Crystal, Space group, Case, Method, Remark, Surface energy [J/m²], experimental value
chalcopyrite copper gallium diselenide(1 1 0) surface, -, 7.9-Å-thick slab, PW91, doubtful: it includes the strain energy of another functional's geometry, 0.4, -
Cd2NF(11-20) surface, "R-3m, No. 166", 6.9-Å-thick slab, PW91, doubtful: it includes the strain energy of another functional's geometry, 0.8, -
ZnHgSeTe(11-20) surface, "R3m, No. 160", 8.8-Å-thick slab, PET-OMAD-S (machine-learned potential), -, 0.1, -
Si3C(11-20) surface, "R3m, No. 160", 9.9-Å-thick slab, PET-MAD-S 1.6 (machine-learned potential), -, 0.9, -
InGa2Al2As5, R3m, "(11-20) surface, 4.1 Å film", PET-OMAD-S (machine-learned potential), -, 0.6, -
In3Ga2P3As2(0 1 0) surface, "Imm2, No. 44", 4.1-Å-thick slab, PET-MAD-S 1.6 (machine-learned potential), -, 0.6, -
CsCl-type ruthenium monosilicide(1 1 0) surface, -, 12.5-Å-thick slab, MACE-MPA-0 (machine-learned potential), -, 1.7, -
wurtzite magnesium telluride(11-20) surface, -, 6.8-Å-thick slab, PBEsol, -, 0.4, -
CeFeSi(1 0 0) surface, "P4/nmm, No. 129", 4.0-Å-thick slab, PET-OMat-S (machine-learned potential), -, 1.3, -
TiVGe2Si2, C2, "(100) surface, 8.3 Å film", r2SCAN, doubtful: it includes the strain energy of another functional's geometry, 1.6, -
AlCu(10-10) surface, "R-3m, No. 166", 4.8-Å-thick slab, AM05, doubtful: it includes the strain energy of another functional's geometry, 1.4, -
alpha-cristobalite silica(1 0 0) surface, -, 12.6-Å-thick slab, PBE+D3(BJ), doubtful: it includes the strain energy of another functional's geometry, 2.1, "SiO2 (amorphous): mean surface energy = 0.259 J/m² (296 K, surface enthalpy, dried precipitated silica gel, heat of solution calorimetry)"
ordered AlP0.5As0.5(11-20) surface, "R3m, No. 160", 3.9-Å-thick slab, PBE+D4, -, 0.9, -
AuCu2Sn(1 0 0) surface, "Ama2, No. 40", 6.5-Å-thick slab, PET-OMAD-S (machine-learned potential), -, 1.0, -
Mg2CdO3(10-10) surface, "P-3m1, No. 164", 5.4-Å-thick slab, r2SCAN, -, 2.5, -
orthorhombic Ag3Sn(1 0 0) surface, -, 7.2-Å-thick slab, PBEsol, -, 0.8, -